DFT results

formula; symmetry; system; theory; result
BaO4Sc2; I41/amd; Cl-for-O substitution, 1/16 substitution; mBEEF; "calculated widest gap near the Fermi level 2.852 eV; calculated gap between filled and empty levels 0.742 eV"
CrHf5N6; P2/m; neutral interstitial N, periodic cell with 24 atoms; GGA-PBEsol; "density of states within about 0.4 eV of the Fermi level 0.314 states/eV per atom; spin polarisation near the Fermi level -5.38 %; net spin moment of the cell 3.171 μB"